Computed values

When stannite Cu2CdSnS4 (I-42m) is calculated with r2SCANh, the theoretical smallest direct gap is 1.045 eV. As measured, Cu2CdSnS4 (I-42m) has a band gap of 1.24 eV (stannite, 300 K, direct, average or recommended value). We ran LDA on ZrNbMn2 (P4/mmm) (remark: doubtful) and found that its mean Fermi velocity is 3.391 10⁵ m/s.